slab model of the orthorhombic Pca21 ZrO2 (101) surface (free-standing, 6 cation layers), polar axis c, bare by HSE06 on r2SCAN+rVV10 geometries (remark: not checked against measurements; it may have no barrier to the lower form; only metastable; the k-mesh can miss a band edge) => electron affinity (from the bulk band edge, polarization's positive face) 0.97 eV, electron affinity (from the bulk band edge, polarization's negative face) 2.56 eV
a free-standing (001) film of 12 cation layers cut from monoclinic (P21/c) Hf0.5Zr0.5O2, Hf and Zr in alternate planes, bare by r2SCAN+rVV10 (remark: not checked against measurements; the k-mesh can miss a band edge) => electron affinity (from the bulk band edge, face with the higher vacuum level) 3.49 eV, electron affinity (from the bulk band edge, face with the lower vacuum level) 3.20 eV
a free-standing (011) film of 8 cation layers cut from non-polar orthorhombic (Pbcn) HfO2, indexed on a 4.9 × 5.7 × 5.2 Å cell, bare by one-shot HSE06 on r2SCAN+rVV10 orbitals and geometries (remark: not checked against measurements; the k-mesh can miss a band edge) => electron affinity (from the bulk band edge, mean of both faces) 2.17 eV